Simulation summary

| formula | space group | case | functional | remark | result |
|---|---|---|---|---|---|
| InZnLa2 | Pmm2 | - | PET-MAD-S 1.6 (machine-learned potential) | - | lowest Γ-point phonon frequency excluding acoustic modes (imaginary reported as negative) 39.57 cm⁻¹ |
| ScZrNi4Al2 | P-6m2 | - | PET-OMat-S (machine-learned potential) | - | lowest Γ-point phonon frequency excluding acoustic modes (imaginary reported as negative) 116.0 cm⁻¹ |
| FrBe2BO3F2 | R32 | +1% biaxial strain in the (0001) plane | PBEsol | - | lowest Γ-point phonon frequency excluding acoustic modes (imaginary reported as negative) 62.66 cm⁻¹; average ε∞ 2.424; orientationally averaged refractive index in the long-wavelength limit 1.557; ne − no -0.065 |
| Ga2AlLa3Mg3Si3 | C2 | - | r2SCAN | - | lowest Γ-point phonon frequency excluding acoustic modes (imaginary reported as negative) 77.16 cm⁻¹ |
| Y2CuPd | Fm-3m | - | vdW-DF3-opt2 | - | lowest Γ-point phonon frequency excluding acoustic modes (imaginary reported as negative) 75.03 cm⁻¹ |
| Ba2TiMnSe6 | P-3m1 | - | PBEsol | not the ground state | lowest Γ-point phonon frequency excluding acoustic modes (imaginary reported as negative) -44.16 cm⁻¹ |
| AlGeSb | P-3m1 | - | PET-OMAD-S (machine-learned potential) | - | lowest Γ-point phonon frequency excluding acoustic modes (imaginary reported as negative) 41.49 cm⁻¹ |
| CoPtF6 | R-3 | +0.8% biaxial strain in the (10-10) plane | PBEsol | - | lowest Γ-point phonon frequency excluding acoustic modes (imaginary reported as negative) 128.8 cm⁻¹ |
| cubic perovskite MoBaO3 | Pm-3m | -1% uniaxial strain along [001] | r2SCAN | - | lowest Γ-point phonon frequency excluding acoustic modes (imaginary reported as negative) 145.0 cm⁻¹ |
| vanadium monoselenide | P63/mmc | -2.4% biaxial strain in the (0001) plane | r2SCAN | not the ground state; doubtful | lowest Γ-point phonon frequency excluding acoustic modes (imaginary reported as negative) 159.3 cm⁻¹ |
| Nb2V3Fe | R-3m | -1.5% biaxial strain in the (0001) plane | SevenNet-l3i5 (machine-learned potential) | - | lowest Γ-point phonon frequency excluding acoustic modes (imaginary reported as negative) 108.9 cm⁻¹ |
| Al2Pd | Fm-3m | - | optB88-vdW | - | lowest Γ-point phonon frequency excluding acoustic modes (imaginary reported as negative) 218.5 cm⁻¹ |